According to VASP (rev-vdW-DF2), SiO₂ in the SSZ-35 (STF) framework at 2.2 bar and 284 K (20% Xe in Kr, desorption at 0.02 bar) has a working capacity of 0.855 mmol/g and a share released of 64.2 %.